Calculated properties

formula & space group & system & theory & remark & surface energy per unit area [J/m2] \\
\hline
MgLaAuAl & F$\bar{4}$3m & (110) facet, 12.7 Å slab & optB88-vdW & doubtful: it includes the strain energy of another functional's geometry & 0.92 \\
ordered W$_{0.5}$Mo$_{0.5}$Si & P$\bar{3}$m1 & (10$\bar{1}$0) facet, 5.4 Å slab & r2SCAN+rVV10 & doubtful: it includes the strain energy of another functional's geometry & 2.41 \\
AlGa$_{2}$As$_{3}$ & Cmc2$_{1}$ & (010) facet, 10.4 Å slab & PET-MAD-S 1.6+D3(BJ) (machine-learned potential) & - & 0.80 \\
Al2CS & P3m1 & (11-20) surface, 6.9 Å film & r²SCAN & doubtful: it includes the strain energy of another functional's geometry & 1.22 \\